| crystal | symmetry | theory | density [g/cm³] | energy above competing phases [meV/atom] | cohesive energy [eV/atom] |
|---|---|---|---|---|---|
| YLiTe2 | P-3m1, #164 | r²SCAN+rVV10 | 5.12 | -39 | 4.27 |